Simulation summary

Formula  Space group  Theory  Result
ScHfCuGa  F4̄3m  r2SCAN meta-GGA  mean Bader charge (Sc) 1.45 e; mean Bader charge (Hf) 1.13 e; mean Bader charge (Cu) -1.13 e; mean Bader charge (Ga) -1.46 e
Co₁₄NiPd  Amm2  r2SCAN meta-GGA  nearest neighbours (Co–Co) 2.44 Å; nearest neighbours (Co–Ni) 2.48 Å; nearest neighbours (Ni–Pd) 2.49 Å
Mg₂In₆Ga  C2/m  r2SCAN meta-GGA  volume 24 Å³ per atom
La₃In₄Ge  I4/mcm  r2SCAN meta-GGA  nearest neighbours (In–In) 2.93 Å; nearest neighbours (La–Ge) 3.04 Å